hexagonal La2O3 (P-3m1), Si on La's site next to a vacancy of O, charge +2, spin 1/2, on the O site with 6 La at a mean 2.73 Å, about Cs symmetry
functional: r²SCAN on HSE06 geometries
net spin on all the La atoms: 0.72 electrons
net spin on all the O atoms: 0.28 electrons
net spin on all the Si atoms: 0.00 electrons

monoclinic ZrO2 (P21/c), La on Zr's site next to a vacancy of O, charge 0, spin 1/2, on the O site with 3 Zr at a mean 2.09 Å, about C1 symmetry
functional: DFT-HSE06
net spin on all the La atoms: 0.19 electrons
net spin on all the O atoms: 0.29 electrons
net spin on all the Zr atoms: 0.52 electrons